According to transition-state theory on rev-vdW-DF2//r2SCAN+rVV10 (no better than guessing on published processes), the initial uptake of HfCl4 after the inhibitor aniline (100 Pa; a layer with a one-molecule gap in each cell wherever it stays) on bare Mo(110) vs. a-SiO2 (4.1 OH/nm²) (precursor supplied at 10 Pa) (remark: this method missed its lab check on sticking probabilities; first steps on ideal surfaces, not a film's selectivity; one patch of a glass that a learned potential made; the slab has a lower form; this approach missed its lab check on selectivity; uptake on Mo(110) may be too high) has an orders of magnitude by which uptake on Mo(110) is faster than on SiO2 at 150 °C of 0.1, an orders of magnitude by which uptake on Mo(110) is faster than on SiO2 at 250 °C of 0.4 and an orders of magnitude by which uptake on Mo(110) is faster than on SiO2 at 350 °C of 1.0.